First-principles data

gaseous Ru(PF3)3 | PBE0-D3(BJ) (remark: a ground state's spin is unsure) | dipole moment: 2.14 D | HOMO energy: -6.96 eV | theoretical HOMO-LUMO gap: 3.70 eV | zero-point energy: 84.7 kJ/mol | standard entropy at 298 K: 530 J/(mol K) | harmonic wavenumber of the strongest infrared band: 848 cm-1
Ga dangling bond with two As and one O back-bond near the Al2O3/Ga-terminated GaAs(001) interface, 0.8 Å into the GaAs from interface 1, the upper cation-terminated (001) face of GaAs against Al2O3, total charge 0, reaction: Ga• + H2O → Ga-OH + H | HISS (remark: one path at one site in one model; the released atom ends up bonded, not free; an end point may not be fully relaxed; the products have a lower arrangement; not checked against measurements) | energy of the final state relative to the neutral dangling bond alone and H2O in the gas: 0.09 eV